Calculated properties

Task: estimate the r2SCAN+U result for rhombohedral FeInO₃ [R3̄].
Answer: net magnetic moment 0.00 μB per atom

Task: estimate the r2SCAN+rVV10 result for Cs4GeTe6 [P21/c].
Answer: formation energy -0.88 eV per atom